BiSbSTe2, As substituting for Te (next to 3 Sb) in a sheet, 25% As
functional: PBEsol
height between the outermost atoms: 7.086 Å
mean distance from the doped site to its 3 nearest neighbours: 2.721 Å
change in area per atom: -4.291 %

Hf4SeS3Te4, neutral antisite Se on the Te sublattice (site 1 of 2) in a sheet, 36-atom cell
functional: PBEsol
height between the outermost atoms: 3.432 Å
mean outward shift of the defect site's first shell of neighbours: -0.025 Å
largest shift of a host atom: 0.039 Å

CaBiS2F, S-site Br (4-fold site) in a sheet, 12.5% Br
functional: r2SCAN
height between the outermost atoms: 12.36 Å
mean distance from the doped site to its 4 nearest neighbours: 3.299 Å
change in area per atom: -1.018 %

Ga2TeSe, neutral Ga vacancy (site 2 of 6) in a sheet, 36-atom cell
functional: PBE
height between the outermost atoms: 5.400 Å
mean outward shift of the defect site's first shell of neighbours: -0.152 Å
largest shift of a host atom: 1.121 Å

TaWS4, S-site Cl (next to 1 Ta and 2 W) in a sheet, 6.25% Cl
functional: PBE
height between the outermost atoms: 3.202 Å
mean distance from the doped site to its 3 nearest neighbours: 2.526 Å
change in area per atom: -0.193 %

BiSbSeTe2, neutral antisite Te on the Se sublattice in a sheet, 35-atom cell
functional: PBE
height between the outermost atoms: 7.305 Å
mean outward shift of the defect site's first shell of neighbours: 0.094 Å
largest shift of a host atom: 0.102 Å

WHfSTe3, neutral Te-on-S antisite in a sheet, 36-atom cell
functional: PBEsol
height between the outermost atoms: 4.107 Å
mean outward shift of the defect site's first shell of neighbours: 0.002 Å
largest shift of a host atom: 0.082 Å

PbSi3C3Sn, C-site P (site 1 of 3) in a sheet, 8.33% P
functional: PBE
height between the outermost atoms: 11.12 Å
mean distance from the doped site to its 4 nearest neighbours: 2.178 Å
change in area per atom: 2.376 %